[LDA] CoCrP₂(0 1 0) surface (No. 11), film 7.7 angstroms in thickness: density of states within about 0.2 eV of the Fermi level = 0.923 states/eV per atom, spin polarisation near the Fermi level = -5.70 %, largest spin moment on one atom = 1.101 μB
[r2SCAN] V₂CrCo (No. 123) (remark: doubtful): volume = 12.1 Å³/atom
[HSEsol] Y₃Te₂S₂(0 0 1) surface (No. 12), film 21.5 angstroms in thickness: work function = 4.12 eV
[mBEEF] BiInSb₆Te₁₂ (No. 1), V_Sb× center (site 1 of 6), 40 atoms/cell: theoretical widest gap near the Fermi level = 0.208 eV, theoretical gap between filled and empty levels = 0.000 eV
[PBEsol] ordered LaAs₀.₅Sb₀.₅ (No. 194) (remark: without LO-TO splitting): top optical phonon = 165 cm-1
[HISS] ZrSn₂S₂Se₄ (No. 12), isolated sheet, 2 layers thick: electron affinity = 5.49 eV
[HISS] Y4AgZn (P4/mmm), (101) surface, 10.2 Å film (remark: doubtful: it includes the strain energy of another functional's geometry): surface energy = 1.36 J/m2
[HSE06] Ir₂RhCo₃(112̄0) surface (No. 156), film 5.3 angstroms in thickness: density of states within about 0.2 eV of the Fermi level = 0.410 states/eV per atom, spin polarisation near the Fermi level = 6.12 %, largest spin moment on one atom = 2.219 μB